HISS predicts that CaSn2Se3 (010) in C2/m, monoclinic (6.3-Å-thick slab) has a calculated band gap of 0.0 eV. HISS gives Bi3SbTe6 in P21/m, monoclinic a calculated band gap of 1.1 eV. DFT (r2SCAN) gives SrGeS3 in Pm-3m, cubic a calculated band gap of 0.0 eV. hybrid DFT (HSE06) gives Nb2VSi2 (100) in P4/mbm, tetragonal (13.0-Å-thick slab) a calculated band gap of 0.0 eV.